Simulation summary

crystal & system & functional & remark & result \\
\hline
bilayer of WSSe (Se-W-S from the bottom) on WSSe (S-W-Se from the bottom) with its upper layer shifted 1/6 of the cell's long diagonal from AbA AbA stacking & at -2% biaxial strain, sites lettered from the bottom, anions in capitals, AbA BcB is at 1/3 & r²SCAN+rVV10 & not checked against measurements & total energy referenced to the AbA BcB-stacked structure 35.40 meV per unit cell; interlayer spacing d (between the facing atomic planes) 3.652 Å; electrostatic potential step Δφ across the slab (vacuum above minus below) -4.8 mV \\
bilayer of H-WSTe (Te-W-S from the bottom) on H-WSTe (S-W-Te from the bottom) midway between AbA BcB and AbA CaC stacking & stacking notation starts at the bottom, capitals mark anions & r²SCAN+rVV10 & not checked against measurements & total energy referenced to the AbA BcB-stacked structure 12.33 meV per unit cell; interlayer spacing d (between the facing atomic planes) 3.829 Å \\